* (100)-oriented Hf₂RuSi₂ surface (P4/mbm), d_slab = 9.4 Å: r2SCAN+SOC vacuum work function 4.16 eV
* (110)-oriented ScHfN₂ surface (P4/mmm), d_slab = 6.7 Å: r²SCAN vacuum work function 1.93 eV
* (001)-oriented Lu₅Ir₂ surface (C2/c), d_slab = 3.5 Å: HISS vacuum work function 2.65 eV
* VPd₃, (111) film, thickness ~11 Å, Zn replacing the outermost Pd atoms: HSE06 (remark: doubtful) vacuum work function 4.29 eV
* (100)-oriented Mg₅Zn₄ surface (I4/mmm), d_slab = 8.7 Å: HSE06 vacuum work function 3.44 eV
* (001)-oriented CaIrIn₄ surface (Pmma), d_slab = 22.3 Å: HSEsol vacuum work function 3.51 eV
* (100)-oriented CaRh₂Ge₂ surface (P4/nmm), d_slab = 8.4 Å: r2SCAN+SOC vacuum work function 4.03 eV
* (110)-oriented Mg₄ScZn₅ surface (P4/mmm), d_slab = 9.2 Å: MS-PBEl (remark: doubtful: the cells may differ in a second way, such as a distortion that only some of them made, so their differences needn't come from the stated change) vacuum work function 3.70 eV
* ZrPd5In4 (P4/mmm), (101) surface, 13.0 Å film: r²SCAN vacuum work function 4.40 eV
* (110)-oriented TiNiCuAl surface (F4̄3m), d_slab = 6.2 Å: r2SCAN+rVV10 vacuum work function 4.44 eV
* (111)-oriented VRu₃ surface (Pm3̄m), d_slab = 8.7 Å: PBEsol vacuum work function 4.85 eV
* (100)-oriented Sr₂PtZn surface (P2₁/m), d_slab = 5.8 Å: N12 vacuum work function 2.70 eV